First-principles data

rVV10 predicts that BiSF (No. 62) (remark: doubtful) has a harmonic average of the effective mass of holes over crystal directions of 0.607 m0. PBEsol gives Ca3MgS2O2 (Cmmm) a harmonic average of the effective mass of holes over crystal directions of 0.686 m0, a modulus of rigidity (Hill average) of 51.11 GPa, a Hill Young's modulus E_H of 125.2 GPa, a maximum zone-centre phonon frequency ω_max of the modelled cell of 484.9 cm-1, a Poisson's ratio (Voigt–Reuss–Hill average) of 0.225 and a polycrystalline longitudinal sound velocity of 7.122 km s⁻¹. PBEsol predicts that ZnBeTeS (No. 8) (remark: doubtful) has a harmonic average of the effective mass of holes over crystal directions of 0.308 m0. r2SCAN+D3(BJ)-ATM gives Li2AcBS4 (I-42m) a harmonic average of the effective mass of holes over crystal directions of 0.777 m0. r2SCAN predicts that ScCa2SbO6 (No. 225) (remark: doubtful) has a harmonic average of the effective mass of holes over crystal directions of 1.172 m0. r2SCAN predicts that YAlO3 (No. 12) has a harmonic average of the effective mass of holes over crystal directions of 3.039 m0. r2SCAN gives Rh4As4TeSe3 (No. 146) a harmonic average of the effective mass of holes over crystal directions of 0.368 m0, a modulus of rigidity (Hill average) of 88.47 GPa, a Hill Young's modulus E_H of 218.7 GPa, an energy relative to the composition-weighted average of RhAsTe and RhAsSe in their P213 forms of 19.04 meV per atom, a Poisson's ratio (Voigt–Reuss–Hill average) of 0.236 and a polycrystalline longitudinal sound velocity of 5.611 km s⁻¹. optB88-vdW gives NaBaAgSnSe4 (I-4) a harmonic average of the effective mass of holes over crystal directions of 0.880 m0. PBEsol predicts that PbZn3SSe3 (Pmm2) (remark: doubtful) has a harmonic average of the effective mass of holes over crystal directions of 0.670 m0. PBEsol predicts that Rh2As2TeSe (P21) has a harmonic average of the effective mass of holes over crystal directions of 0.297 m0, a modulus of rigidity (Hill average) of 83.15 GPa, a Hill Young's modulus E_H of 209.0 GPa, a maximum zone-centre phonon frequency ω_max of the modelled cell of 271.6 cm-1, an energy relative to the composition-weighted average of RhAsTe and RhAsSe in their P213 forms of 23.76 meV per atom and a Poisson's ratio (Voigt–Reuss–Hill average) of 0.257. PBEsol predicts that Bi2Rb2O5 (No. 1) (remark: doubtful: the cells may differ in a second way, such as a distortion that only some of them made, so their differences needn't come from the stated change) has a harmonic average of the effective mass of holes over crystal directions of 4.552 m0 and a maximum zone-centre phonon frequency ω_max of the modelled cell of 595.8 cm-1. r2SCAN predicts that a two-dimensional crystal of Mo5S3Se7 (No. 8) (1 layer thick) has a harmonic average of the effective mass of holes over crystal directions of 0.594 m0. r2SCAN predicts that GaZnMgPN4 (No. 7) has a harmonic average of the effective mass of holes over crystal directions of 1.315 m0, a modulus of rigidity (Hill average) of 99.95 GPa, a Hill Young's modulus E_H of 253.9 GPa, an energy relative to the composition-weighted average of Mg2GaPN4 and Zn2GaPN4 in their Pmn21 forms of -4.971 meV per atom, a Poisson's ratio (Voigt–Reuss–Hill average) of 0.270 and a polycrystalline longitudinal sound velocity of 8.181 km s⁻¹. HSE06 predicts that VSrSbO6 (No. 8) (remark: doubtful) has a harmonic average of the effective mass of holes over crystal directions of 2.498 m0. PBEsol+D3(BJ) predicts that Al6P5Sb (No. 5) (remark: doubtful) has a harmonic average of the effective mass of holes over crystal directions of 0.317 m0. PBEsol gives Sr2Sb2O2Se3 (No. 12) a harmonic average of the effective mass of holes over crystal directions of 0.308 m0 and a 50th-percentile optical transition energy of 2.667 eV. rev-vdW-DF2 predicts that NbS2H (No. 160) has a harmonic average of the effective mass of holes over crystal directions of 1.014 m0. PBEsol predicts that ZrAg2Cl6 (No. 148) (remark: doubtful) has a harmonic average of the effective mass of holes over crystal directions of 1.956 m0. HSE06 predicts that Li2MgZrSeS3 (Pm) has a harmonic average of the effective mass of holes over crystal directions of 0.659 m0. PBEsol predicts that a two-dimensional crystal of Ga2In2S3Se has a harmonic average of the effective mass of holes over crystal directions of 3.481 m0. PBEsol gives Al2ScYO6 (No. 31) a harmonic average of the effective mass of holes over crystal directions of 1.071 m0, a modulus of rigidity (Hill average) of 119.0 GPa, a Hill Young's modulus E_H of 300.4 GPa, a maximum zone-centre phonon frequency ω_max of the modelled cell of 721.1 cm-1, an energy relative to the composition-weighted average of ScAlO3 and YAlO3 in their Pnma forms of 13.39 meV per atom and a Poisson's ratio (Voigt–Reuss–Hill average) of 0.263. r2SCAN predicts that PtK2Te2 (No. 71) has a harmonic average of the effective mass of holes over crystal directions of 1.376 m0. r2SCAN gives ZnHgSSe (Cc) a harmonic average of the effective mass of holes over crystal directions of 0.193 m0. r2SCAN+D3(BJ) gives UB2O6 (C2/c) (remark: doubtful: differences from other cells or methods may come from unequal k-meshes, smearings or other settings) a harmonic average of the effective mass of holes over crystal directions of 4.769 m0.